[r2SCAN+rVV10] triclinic C10H23NO4 (space group P-1): 2p orbital population per C atom (occupied states) = 3.0, C 2p-band center vs. VBM (occupied states) = -4.71 eV, 1s orbital population per H atom (occupied states) = 0.6, H 1s-band center vs. VBM (occupied states) = -5.38 eV, 2p orbital population per O atom (occupied states) = 5.1, O 2p-band center vs. VBM (occupied states) = -2.53 eV
[r²SCAN] hexagonal Sc8CuIn3 (space group P6_3mc): 5p orbital population per In atom (occupied states) = 2.9, occupied In 5p band center relative to the Fermi level = -2.01 eV